First-principles data

OH-terminated amorphous SiO2 (4.1 OH/nm²), reaction OH* + MeSO3H → O3SMe* + H2O (surface group's replacement), 1.45 nm² cell
functional: RPBE//r2SCAN+rVV10
remark: not checked against measurements; one patch of a glass that a learned potential made
activation barrier relative to the adsorbed state: 1.23 eV
saddle-point energy relative to the separated reactants: 0.97 eV
Ea,rev (from adsorbed products): 1.18 eV

Si(100)-(2×1) surface with one NH2 and one H per dimer (all NH2 on the same side of the dimer row), etch step (*Si)2(*SiH)Si(NH2) + HF(g) + H2O(g) → (*Si)2SiF(NH2) + *SiH2 + H2O(g) (HF breaking the Si-Si dimer bond, with H2O as the proton's relay), 1.18 nm² cell
functional: HSE06-D3(BJ)//r2SCAN+rVV10 with a ωB97M-V cluster correction
remark: r2SCAN+rVV10 missed its lab check on barriers
activation barrier relative to the adsorbed reactants: 2.18 eV
relative TS energy (separated reactants = 0): 0.94 eV
Ea,rev (from adsorbed products): 2.94 eV